Simulation summary

According to HSE06-D3(BJ)//r2SCAN+rVV10, the reaction O-H* + Ta(NtBu)(NMe2)3 → O-Ta(NHtBu)(NMe2)3* (Ta(NtBu)(NMe2)3 = (tert-butylimido)tris(dimethylamido)tantalum) on methylated amorphous SiO$_2$ as a model for SiOCH, with 2.8 Si–CH$_3$ nm⁻² and 1.4 OH nm⁻² (1.45 nm² periodic slab model) (remark: r2SCAN+rVV10 missed its lab check on barriers; one patch of a glass that a learned potential made; the slab may have a lower form) has an activation barrier (from the adsorbed state) of 0.31 eV and a transition-state energy (relative to the separated reactants) of -0.84 eV. According to HSE06-D3(BJ)//r2SCAN+rVV10, the reaction Ge2H6(g) → Ge2H5* + H* (dissociative adsorption) at the two atoms of one dimer (bare Si and bare Si) on otherwise chlorine-terminated Si(001)-2×1 surface (computational cell spanning 2.36 nm^2) (remark: r2SCAN+rVV10 missed its lab check on barriers) has an activation barrier (from the adsorbed state) of 0.29 eV, a transition-state energy (relative to the separated reactants) of -0.67 eV and a reverse barrier of 2.23 eV. At the ωB97M-V//r2SCAN+rVV10 with a CCSD(T) cluster correction level, the reaction Si-H* + SiMe3(NMe2) → Si-SiMe3* + HNMe2 (ligand exchange on a hydrogen-ended surface) on hydrogen-terminated (100) surface of Si$_{0.5}$Ge$_{0.5}$ (2×1 reconstruction, one H per dimer atom) (1.22 nm² simulation cell) (remark: not checked against measurements; one random arrangement of the alloy) shows an activation barrier (from the adsorbed state) of 1.23 eV, a transition-state energy (relative to the separated reactants) of 0.72 eV, a reverse barrier (from the adsorbed products) of 1.02 eV and an overall barrier (largest rise from any state to a later one, desorption included) of 1.23 eV.